{"formula": "adlayer of RuCp on Ru(10-11)", "case": "0.93 nm² cell", "xc": "rev-vdW-DF2", "work function for an areal density of 4.3 adsorbates per nm² [eV]": 3.77, "adsorbate Bader charge, averaged over the adlayer, at 4.3 adsorbates/nm² [e]": -0.04}
{"formula": "CH₃O adsorbed on Cu(111)", "case": "0.9 nm² cell", "xc": "rev-vdW-DF2", "work function for an areal density of 1.1 adsorbates per nm² [eV]": 4.55, "adsorbate Bader charge, averaged over the adlayer, at 1.1 adsorbates/nm² [e]": -0.56, "work function for an areal density of 3.3 adsorbates per nm² [eV]": 3.91, "adsorbate Bader charge, averaged over the adlayer, at 3.3 adsorbates/nm² [e]": -0.58, "work function for an areal density of 4.4 adsorbates per nm² [eV]": 3.68, "adsorbate Bader charge, averaged over the adlayer, at 4.4 adsorbates/nm² [e]": -0.58}
{"formula": "molybdenum (321) substrate carrying an adsorbed layer of atomic aluminum", "case": "1.11 nm² cell", "xc": "rev-vdW-DF2", "remark": "lies above a mixture of thinner and denser layers in rev-vdW-DF2", "work function for an areal density of 11.7 adsorbates per nm² [eV]": 4.55, "adsorbate Bader charge, averaged over the adlayer, at 11.7 adsorbates/nm² [e]": 0.29, "work function for an areal density of 12.6 adsorbates per nm² [eV]": 4.56, "adsorbate Bader charge, averaged over the adlayer, at 12.6 adsorbates/nm² [e]": 0.28, "work function for an areal density of 14.4 adsorbates per nm² [eV]": 4.52, "adsorbate Bader charge, averaged over the adlayer, at 14.4 adsorbates/nm² [e]": 0.26}
{"formula": "Al", "sg": "Fm3̄m", "case": "unsupported (110) film with a thickness of 2.96 nm, made, 21 atomic layers", "xc": "RPBE on rescaled r2SCAN geometries", "remark": "this method missed its lab check on elements' work functions", "work function Φ [eV]": 3.99}
{"formula": "(010)-oriented NiSi (Pnma axes, b shortest) with 14.2 hydrogen atoms per square nanometer adsorbed on its previously bare surface", "case": "1.13 nm² cell", "xc": "rev-vdW-DF2//r2SCAN+rVV10", "remark": "a rebuilt layer, which a real surface needn't reach; the starting surface has a lower form", "work function Φ [eV]": 4.96, "work function change relative to the unmodified surface [eV]": 0.09}